r²SCAN+rVV10 predicts that triclinic C10H13Cl3S2Se (P-1, no. 2) has a mean Bader charge (C) of -0.08 e, a mean Bader charge (H) of 0.09 e, a mean Bader charge (Se) of 0.62 e, a mean Bader charge (S) of 0.23 e and a mean Bader charge (Cl) of -0.48 e.
r²SCAN predicts that hexagonal LaCo3SiB (P6/mmm, no. 191) has a shear modulus of 66.6 GPa, a Young's modulus of 177 GPa, a Poisson ratio of 0.33, a density of 7.74 g/cm³, a hydrostatic bulk modulus of 173 GPa and a universal anisotropy index of 1.4.